Computed values

DFT (LDA) predicts that a Cu_Mg center in Cd3Mg2S4Te in I-4m2, No. 119 (10% Cu) has a net magnetic moment of the simulation cell (spin only) of 0.984 Bohr magnetons and a highest spin magnetic moment among all atomic sites of 0.203 Bohr magnetons. vdW-DF-cx gives Cu substituting for Si in Zn2SiO4 in I-42d (1 in 4) a net magnetic moment of the simulation cell (spin only) of 3 Bohr magnetons and a highest spin magnetic moment among all atomic sites of 0.928 Bohr magnetons.